Simulation summary

crystal, case, method, remark, result
adsorbed SiCH₃ + adsorbed H → adsorbed CH₄ + adsorbed Si over Pt(111), -, harmonic transition-state theory on RPBE//rev-vdW-DF2, -, "log10 of the forward rate constant in s⁻¹ at 200 °C, per site at unit coverages -10.3; log10 of the forward rate constant in s⁻¹ at 300 °C, per site at unit coverages -6.2; log10 of the forward rate constant in s⁻¹ at 400 °C, per site at unit coverages -3.4; log10 kb (s⁻¹ per site, unit coverages) at 300 °C -1.4"
C diffusion along the coincidence interface of Ru(0001) with N-terminated WC-type TaN(0001), "matched at 16:13 surface cells, rotated by 13.9°, TaN strained by 2.2% and 2.2%", PBEsol, the same calculation in r2SCAN missed its lab check; an idealized interface, "Q = E_f + Em along [2-1-10] (E_f = 0 if no defect must form) 1.65 eV; Q = E_f + Em along [01-10] (E_f = 0 if no defect must form) 1.65 eV; minimum activation energy over directions, referenced to bulk diffusion 0.07 eV; Qgb − Qv + E_seg (minimum over directions, E_seg < 0 for segregation) -0.53 eV"
amorphous GaZnO_x (Ga/Zn = 2/1), "Zn atom (bonded to 4 O; 3.88 Å from the defect) at an O vacancy (charge 0; the missing O was bonded to 3 Ga; nearest metals Ga at 1.6 Å, Ga at 1.7 Å, Zn at 3.4 Å, Zn at 3.4 Å and Ga at 3.5 Å)", r2SCAN, not checked against measurements; a learned potential made the glass; includes a lasting rearrangement of the glass; with the core hole its sign may differ, "Zn 1s binding energy shift in the initial-state approximation, relative to the Zn mean in the pristine film 0.76 eV; defect-induced initial-state shift in the Zn 1s binding energy of the same atom 0.57 eV"
amorphous InGaZnO₄ with a low mass density of 5.53 g cm⁻³, "O atom (bonded to 1 In, 1 Ga and 1 Zn; 1.64 Å from the defect) at interstitial H (charge +1; as a hydroxyl; nearest metals Ga at 2.3 Å, Zn at 2.3 Å, Zn at 2.7 Å, Ga at 2.8 Å and In at 3.0 Å)", r2SCAN, "not checked against measurements; a learned potential made the glass; without the cell's charged background, about 0.2 eV higher per unit of positive charge; with the core hole its sign may differ", "O 1s binding energy shift in the initial-state approximation, relative to the O mean in the pristine film 0.37 eV; defect-induced initial-state shift in the O 1s binding energy of the same atom 0.46 eV"
"interstitial H near the SiO₂/Si₀.₅Ge₀.₅(001) interface, with the Si₀.₅Ge₀.₅ strained to Si", "distance to interface 2 = 0.9 Å, in a-SiO₂, CN(O) = 1 at q = +1, CN(Si) = 1 at q = -1", r2SCAN, one site in one model; one charge is only metastable; its rebonding leaves an atom further out short of a bond; the same calculation in HSE06 missed its lab check, energy of the +1/0 transition level relative to the valence-band edge of Si₀.₅Ge₀.₅ -0.07 eV
reaction HfH(cyclo[CCHCHCHCH])* → HfH* + cyclo[CCHCHCHCH]* on Hf/N-terminated HfN(100), -, r2SCAN+rVV10//rev-vdW-DF2, the same calculation in rev-vdW-DF2 missed its lab check; DFT didn't follow the whole path, transition-state energy relative to the adsorbed reactant 2.27 eV
interstitially incorporated Na in amorphous Y₂O₃, "in charge state +1, mean value across supercells", r2SCAN, a learned potential made the glass, "deformation energy of the glass, initial site of the hop -0.40 eV"
bixbyite In₂O₃(111) fluorinated with 3.4 bridging F per nm², "recoil ejection of InF from the surface, E_kick = 12.94 eV away from the surface along its normal, on InF as a whole incl. bridging ligands, single run, 3 In-O, 2 In-F and 2 F-In anchoring bonds, In 1.50 Å below the topmost atom, 1.78 nm² cell, 0 K, fragment tracked as kicked atoms with attached ligands, dissociated ones removed", r2SCAN molecular dynamics, -, retarding force on the leaving fragment at 13.62 fs 5.20 eV/Å; retarding force on the leaving fragment at 25.08 fs 5.15 eV/Å; retarding force on the leaving fragment at 40.47 fs 4.27 eV/Å; retarding force on the leaving fragment at 57.73 fs 3.85 eV/Å; retarding force on the leaving fragment at 80.47 fs 2.47 eV/Å; retarding force on the leaving fragment at 107.47 fs 1.57 eV/Å
amorphous InGaZnO_x (In/Ga/Zn molar ratio 5/1/6), "O atom (bonded to 2 In and 2 Zn at 1.95 to 2.25 Å), melt-quench model no. 7, without defects", HSE06 on r2SCAN geometries, such values missed their lab check; a learned potential made the glass, ¹⁷O quadrupole coupling C_Q (eQV_zz/h) -2.08 MHz
the reaction Al(CH3)(Cp)* → Al(CH3)* + (Cp)* on Al/Cu-terminated θ-CuAl2(101), -, RPBE//rev-vdW-DF2, this method puts whole depositions too far uphill, ΔrE for separately adsorbed species -0.13 eV
H interstitial in amorphous In-Nb-O (In:Nb = 5:1), site average, r2SCAN + transition-state theory, a learned potential made the glass; not checked against measurements; only 4 of 12 sites gave a value; in r2SCAN it would probably ionise first at some sites, "log10 of the hop rate (s⁻¹) for the lowest-barrier jump of metal-bound H to form a hydroxyl, charge state -1, 100 °C 1.3; log10 of the hop rate (s⁻¹) for the lowest-barrier jump of metal-bound H to form a hydroxyl, charge state -1, 250 °C 4.7; log10 of the hop rate (s⁻¹) for the lowest-barrier jump of metal-bound H to form a hydroxyl, charge state -1, 400 °C 6.7"
clean cobalt (0001) surface, "ordered monolayer of the phosphonic acid C18H39O3P (R-PO(OH)2 → RPO3* + H2, R = octadecyl), areal density 4.76 nm⁻², 1-molecule supercell", BEEF-vdW on rev-vdW-DF2 geometries, not checked against measurements; uncertain by about 0.2 μB, adsorption-induced change in the spin magnetic moment of the ferromagnetic slab 0.7 μB per molecule
amorphous InGaZnO_x (In/Ga/Zn molar ratio 1/2/1), "O atom (bonded to 3 In and 1 Ga; 3.22 Å from the defect) at an O vacancy (charge +2; the missing O was bonded to 1 In, 1 Ga and 1 Zn; nearest metals In at 2.1 Å, Zn at 2.3 Å, Ga at 2.6 Å, Ga at 3.7 Å and Ga at 3.9 Å)", r2SCAN, such values missed their lab check; a learned potential made the glass, ¹⁷O quadrupole coupling C_Q (eQV_zz/h) -3.44 MHz; ηQ 0.35
gaseous Zr(SiH3)(NMe2)3, name: tris(dimethylamido)(silyl)zirconium, binary-encounter-Bethe (BEB) theory on G0W0 levels//ωB97X-D3(BJ), not checked against measurements, electron-impact ionisation rate coefficient for Maxwellian electrons at kT = 2 eV 1.7e-15 m³/s; electron-impact ionisation rate coefficient for Maxwellian electrons at kT = 3 eV 1.1e-14 m³/s; electron-impact ionisation rate coefficient for Maxwellian electrons at kT = 5 eV 6.1e-14 m³/s; electron-impact ionisation rate coefficient for Maxwellian electrons at kT = 10 eV 2.8e-13 m³/s
SiHCl₃* → SiHCl₂* + Cl* on the Si-terminated C54 TiSi₂(111) surface with 10.3 Cl/nm² preadsorbed, periodic surface cell of 1.36 square nanometres, harmonic transition-state theory on r2SCAN+rVV10//rev-vdW-DF2, "the same calculation in rev-vdW-DF2 missed its lab check on clean surfaces' barriers; the layer has a lower arrangement that the search missed; the surface itself rearranges; counts from the reactant's rearranged layer; the top may be too high, as its layer is in a higher form than the reactant's; may include a further rebuilding of the surface", "log10 of the reactive sticking coefficient at 300 °C, neglecting site blocking by the layer -23.8"
α-cristobalite SiO2(101) with 4.9 single silanols per nm², "band of the Mo-O stretch of O bonded to Mo and Si (mixed with the Si-O stretch of O bonded to Mo and Si; one mode per cell) at the reacting site before the step O-MoCl4* + AlEt3 → O-MoEtCl3* + AlEt2Cl (earlier: MoCl5 binds at O-H and loses Cl as HCl), 1.6 nm² cell", rev-vdW-DF2, -, mean internuclear distance r of the bonds taking part in the stretch 1.803 Å
Ga adatom on Pd(111), -, transition-state theory on RPBE with PBEsol's prefactor, "the same calculation in r2SCAN+rVV10 missed its lab check on barriers; the slab's magnetism may be an artefact; only a scale, as the barrier is under 3 kT", Γ_hop per path in the easiest direction at 400 °C 2e+11 s⁻¹
GaN, "Ir interstitial (Irᵢ), charge 0, spin 1/2, about Cs symmetry, nucleus: Ga with 4 N at 1.91 to 2.06 Å and 1 Ir at 2.43 Å, 2.43 Å from the atom with the most spin, mean of 2 alike", r2SCAN on HSE06 geometries, -, ∫(ρ↑ − ρ↓) dV over the atom's Voronoi cell 0.010 electrons
substitutional Sc on one Al site 2.8 Å below the Al-terminated RuAl(100) surface, -, BEEF-vdW on rescaled rev-vdW-DF2 geometries, the same calculation in rev-vdW-DF2 missed its lab check on pure metals, Sc_Al defect formation energy with chemical potentials from solid Sc and solid Al 0.24 eV; energy of segregation from the corresponding site 5.8 Å deep to this site (negative if favorable) -0.01 eV
hydroxyl-covered β-Ga₂O₃(010) slab with 5.8 terminal and 5.8 bridging OH per nm² of surface, "surface O atom (bonded to 2 Ga, and to Ga of the adsorbate; 1.7 Å below the adsorbate-free surface's top heavy atom) beside the adsorbed product of the step O-GaEt2* + O3 → O-GaEt(CH2CH2-OOOH)* (earlier: GaEt3 binds at O-H and loses Et as C2H6), coverage 0.73 × 10¹⁴ cm⁻²", r2SCAN ΔSCF on r2SCAN+rVV10 geometries, "its lab check passed, but had no case like this; the product may have lower forms", "O 1s BE (vs. E_vac of the adsorbate-free surface, one-point calibration to experiment) 535.85 eV; O 1s binding energy shift relative to the substrate peak 0.11 eV; initial-state contribution to the O 1s core-level shift relative to the substrate peak 0.16 eV; O 1s final-state shift vs. the substrate line -0.05 eV"
corundum (Al₂O₃), "Rh interstitial (Rhᵢ), charge 0, spin 1/2, about C1 symmetry, nucleus: Al with 6 O at 1.85 to 1.97 Å, 3.99 Å from the atom with the most spin", DD-PBE0 on HSE06 geometries, the isotropic part lacks core polarization, ²⁷Al isotropic hyperfine coupling constant 14.1 MHz; ²⁷Al anisotropic hyperfine constant b (A∥ = a + 2b) 1.27 MHz
second transition state in the aqueous cleavage of the Si-O bond of SiF-O at a bridgehead of the cage Si(OSiH2O)3SiH (a cluster model of SiO2) by HF with H3O⁺, "3 further explicit waters, etchant at 1 mol/L, its parts already together, associative path; at this point: H transfer", ωB97M-V/SMD//B3LYP-D4, -, WBI of the Si–O bond to the leaving group 0.44; intrinsic atomic orbital (IAO) charge on the Si center 1.96 e; q_IAO(leaving O) -0.91 e
an O vacancy near the interface of amorphous HfO2 on amorphous Al2O3, "4.1 Å into the amorphous HfO2 from interface 1, at a site bonded to 3 Hf", TASK, one site in one model; not converged with the cell's size; a lower structure may be missing; the same calculation in HSE06 missed its lab check, Fermi level above the amorphous HfO₂ VBM at which charge states +2 and +1 have equal formation energy 2.76 eV
"Sn at the Rh/β-Si₃N₄ coincidence phase boundary, (111) plane of Rh against (0001) plane of β-Si₃N₄", "solute coverage 1 atom per 1.56 nm², 25:3 coincidence cell, 30° rotation, Si₃N₄ strained 2% and 2%", RPBE, "the same calculation in r2SCAN missed its lab check; an idealized interface, with no sites tried inside the Si3N4; the fracture surfaces are metastable; includes a transfer of charge that parted faces wouldn't have", "Δ(2γ_int) per solute atom in the Rice-Wang model, solute on the Si₃N₄ fracture surface (negative = embrittling) 0.75 eV"